Computed values

vdW-DF2 run on TlPtAsO6 [P312] (remark: doubtful: the gap is so narrow that the bands may be crossed or inverted) finished: calculated smallest direct gap = 0.474 eV
r²SCANh run on MgZn3Se2Te2 [Pmm2] finished: calculated smallest direct gap = 2.293 eV
QSGW run on Nb2O5 [P-1], P = 12 GPa finished: calculated smallest direct gap = 4.375 eV [lab value: Nb2O5 (orthorhombic, Pbam) at ambient pressure: band gap = 3.5 eV]
evGW0@r²SCAN run on Pb2CdS2Se [Imm2], +2.25% shear, axes [001] and [100] finished: calculated smallest direct gap = 1.660 eV